First-principles data

With HSE06, we obtain for tetragonal B₂C₂Ca [#140] a direction-averaged hole mass mh (harmonic mean) of 0.480 m₀, an isotropic shear modulus μ (Hill approximation) of 101.7 GPa, an isotropic Young's modulus in the Voigt–Reuss–Hill (VRH) scheme of 246.0 GPa, a stiffness matrix element C11 of 445.0 GPa, a stiffness matrix element C12 of 233.4 GPa and a stiffness matrix element C13 of 14.42 GPa. Calculations on monoclinic Be₂HgS₄Zn [#6] with PBEsol+D3 yield a direction-averaged hole mass mh (harmonic mean) of 0.862 m₀. Calculations on a free-standing 2D crystal of rhombohedral GeI₂ [#166] (2L) with LDA yield a direction-averaged hole mass mh (harmonic mean) of 1.043 m₀. With LDA, we obtain for trigonal Cl₂IK₃ [#164] a direction-averaged hole mass mh (harmonic mean) of 1.245 m₀. With LDA, we obtain for rhombohedral Hf₃S₃Se₂Te [#146] a direction-averaged hole mass mh (harmonic mean) of 0.247 m₀. With r2SCAN+D3(BJ), we obtain for monoclinic In₄SSb₄Se₃ [#8] a direction-averaged hole mass mh (harmonic mean) of 0.829 m₀ and a mixing energy relative to InSbSe and InSbS in the Pm structure of -0.592 meV atom⁻¹. Calculations on rhombohedral AuCs₃Rb₂Sb₂ [#166] with BEEF-vdW (remark: doubtful) yield a direction-averaged hole mass mh (harmonic mean) of 1.115 m₀. Calculations on Ba2SrB2O6 [C2/m] with N12 (remark: doubtful) yield a direction-averaged hole mass mh (harmonic mean) of 2.000 m₀. Calculations on Ba4CrCuF12 [C2/m] with r²SCAN (remark: doubtful) yield a direction-averaged hole mass mh (harmonic mean) of 4.671 m₀. With r2SCAN+D3(BJ), we obtain for K2SCl6 [C2/m] (remark: doubtful) a direction-averaged hole mass mh (harmonic mean) of 1.907 m₀. With PBEsol+D3(BJ), we obtain for monoclinic Na₂SSeSr [#12] a direction-averaged hole mass mh (harmonic mean) of 0.708 m₀. With SCAN, we obtain for Na2MnBr2Cl2 [Pmm2] (remark: doubtful) a direction-averaged hole mass mh (harmonic mean) of 1.915 m₀.